First-principles data

Compound & Space group & System & Method & Remark & Result \\
\hline
single Ru atom adsorbed on clean orthorhombic NiSi(010) (Pnma axes, b shortest) & - & - & transition-state theory on r2SCAN+rVV10 & this method missed its lab check on barriers; probably depends on the cell's size; the thin slab distorts; the surface is metastable, as it has a lower form & hop frequency per pathway in the second easiest direction at 25 °C 1.2e-43 s⁻¹; hop frequency per pathway in the second easiest direction at 100 °C 2.1e-32 s⁻¹; hop frequency per pathway in the second easiest direction at 250 °C 1.4e-19 s⁻¹; hop frequency per pathway in the second easiest direction at 400 °C 1.8e-12 s⁻¹ \\
unsupported (-101) nanosheet comprising 8 cationic layers of m-Hf$_{0.5}$Zr$_{0.5}$O$_2$ (P21/c) & - & alternating Hf and Zr planes, 3 O replaced by NH per 35 Å² cell on each surface & one-shot HSE06 on r2SCAN+rVV10 orbitals and geometries & not checked against measurements; sensitive to the arrangement of H; the k-mesh can miss a band edge & energy from the valence band maximum to the vacuum level (average of both surfaces) 5.41 eV; electron affinity averaged over both surfaces 0.68 eV; computed band gap E$_g$ (counting any surface states) 4.73 eV \\
CaPtAl & Pnma & r2SCAN structure, axes b < a < c & r2SCAN + Boltzmann transport with a constant relaxation time & this method missed its lab check on Hall coefficients for a constant mean free path; the mean Hall coefficient's sign depends on the scattering that is assumed; so anisotropic that a polycrystal's value can lie far from the mean & normal Hall coefficient at 295 K (low field along a, negative for n-type conduction) 4.11 ×10⁻¹⁰ m³/C; initial slope dρ_H/dB of the ordinary Hall resistivity for B ∥ b at 295 K (negative if electron-like) -0.595 ×10⁻¹⁰ m³/C; low-field ordinary Hall coefficient R$_H$ at 295 K for B ∥ c 2.81 ×10⁻¹⁰ m³/C; ordinary R$_H$ at 295 K (low-field limit, directional average, negative if electron-like) 2.11 ×10⁻¹⁰ m³/C \\
Si(111), with one H on each top Si atom & - & etch step (*Si)3SiH + Cl2(g) → (*Si)3SiCl + HCl(g) (Cl2 replacing H), 1.15 nm² cell & transition-state theory on HSE06-D3(BJ)//r2SCAN+rVV10 with a CCSD(T) cluster correction & r2SCAN+rVV10 missed its lab check on barriers; a lower path may exist & log10 of the rate per empty site in s⁻¹ for gas-phase reactant at 1 Torr crossing the barrier at 25 °C -7.3; log10 of the rate per empty site in s⁻¹ for gas-phase reactant at 1 Torr crossing the barrier at 250 °C -2.8; log10 of the rate per empty site in s⁻¹ for gas-phase reactant at 1 Torr crossing the barrier at 600 °C -0.3; common logarithm of the elementary-step rate constant in s⁻¹ at 25 °C, referenced to the adsorbed state 0.3; common logarithm of the elementary-step rate constant in s⁻¹ at 250 °C, referenced to the adsorbed state 5.6 \\
pristine RuAl (110) facet & - & surface Al atom (bonded to 6 Ru and 4 Al, and to C of the adsorbate; level with the adsorbate-free surface's top heavy atom) beside reacted Pt(MeCp)Me3 (split into C8H12Pt (on Al and Ru), CH3 (on Al and Ru) and H (on Ru)), adsorbate coverage of 1.00 per nm² & r2SCAN ΔSCF on r2SCAN+rVV10 geometries & its lab check passed, but had no case like this; its calibration, in a metal, may not carry over; other products may be lower & Al 2p3/2 core-electron binding energy (CEBE) from E$_F$ on a scale anchored to one measured line 72.22 eV \\
CO adsorbed on Ru/Si-terminated CsCl-type RuSi(110) & - & - & r2SCAN+rVV10//rev-vdW-DF2 & the same calculation in rev-vdW-DF2 missed its lab check on binding energies & Gibbs adsorption energy within the harmonic approximation at 200 °C and 10 Pa -0.71 eV; Gibbs adsorption energy within the harmonic approximation at 300 °C and 10 Pa -0.48 eV; Gibbs adsorption energy within the harmonic approximation at 400 °C and 10 Pa -0.26 eV \\
polar orthorhombic (Pca21) HfO2 with Ti on 12.5% of the cation sites & - & (111) film at -2% biaxial strain, one quasi-random Hf28Ti4O64 cell & DFT-LDA & not checked against measurements & a-axis length 5.110 Å; lattice parameter b 4.901 Å; c-axis lattice constant 4.934 Å \\
InGaZnO$_4$ (amorphous, bare surface) & - & C atom (bonded to 3 H and C) of intact adsorbed Pt(MeCp)Me3, adsorbate coverage of 0.86 per nm² & PBEsol ΔSCF on r2SCAN+rVV10 geometries & not checked against measurements; one small patch, and a learned potential made the glass & core-level C 1s binding-energy shift (relative to C bonded to 3 H and C in gaseous Pt(MeCp)Me3) 0.18 eV \\
NO/β-Mo$_2$N(001) (mixed Mo/N termination) & - & - & detailed balance with unit sticking on RPBE//rev-vdW-DF2 & the same calculation in rev-vdW-DF2 missed its lab check on binding energies & log10(k$_d$/s⁻¹) for desorption at 200 °C -12.2; log10(k$_d$/s⁻¹) for desorption at 300 °C -7.1; log10(k$_d$/s⁻¹) for desorption at 400 °C -3.5 \\
gas-phase dissociative ionization e⁻ + AlMe2(acac) → AlMe2⁺ + acac + 2 e⁻ & - & acac: acetylacetonato & ωB97M-V//ωB97X-D3(BJ) & not checked against measurements & minimum energy thermochemically required for the reaction at 0 K 11.98 eV \\
zinc-blende Si$_{0.5}$Ge$_{0.5}$ & F-43m, No. 216 & carbon interstitial defect, ordered alloy, charge state -1, S = 1/2, approximately Cs symmetry & r2SCAN on HSE06 geometries & - & net unpaired spin on all carbon atoms combined 0.02 electrons; net unpaired spin on all germanium atoms combined 0.67 electrons; net unpaired spin on all silicon atoms combined 0.31 electrons \\
barium iridium phosphide BaIr$_2$P$_2$ & I4/mmm, No. 139 & relaxed using the r2SCAN functional & PBEsol + Boltzmann transport with a constant mean free path & not checked against measurements & [ρ(B) − ρ(0)]/ρ(0) (orbital, B ⊥ J, mean of three axes, Bλ = 100 T nm) 0.77 %; [ρ(B) − ρ(0)]/ρ(0) (orbital, B ⊥ J, mean of three axes, Bλ = 1000 T nm) 25 %; orbital Δρ/ρ (B ∥ I, three-axis average, Bℓ = 100 T nm) 0.31 %; orbital Δρ/ρ (B ∥ I, three-axis average, Bℓ = 1000 T nm) 12 % \\
F on O's site in amorphous In-Ga-Zn oxide (In:Ga:Zn = 2:1:2) & - & at an O site originally bonded to Zn at 1.93 Å, Zn at 1.93 Å, In at 2.16 Å, In at 2.22 Å, Fermi level at the conduction band minimum, against ½F2 and ½O2 & hybrid DFT (HSE06) & a learned potential made the glass; not checked against measurements; one site in one model; includes a lasting rearrangement of the glass & formation energy in charge state -1 1.11 eV \\
α-aluminum trifluoride & R-3c, No. 167 & silicon interstitial defect & G0W0@r2SCAN + r2SCAN relaxation energies & a lower state may be missing; an unsure finite-size correction; the host's gap may be too narrow; not converged with the cell's size; not checked against measurements & (2+/0) CTL above the VBM 8.06 eV \\
gaseous InMe & - & name: methylindium & ωB97M-V//ωB97X-D3(BJ) & - & cation relaxation energy (E$_{relaxed}$ − E$_{neutral}$ geometry) -0.16 eV \\
molybdenum substituted for one silicon atom 2.6 Å beneath the silicon-terminated (011) surface of RhSi with the MnP-type structure & - & b < a < c setting & BEEF-vdW on rescaled rev-vdW-DF2 geometries & the same calculation in rev-vdW-DF2 missed its lab check on pure metals & substitution energy of Mo for Si relative to bulk Mo and bulk Si 2.82 eV \\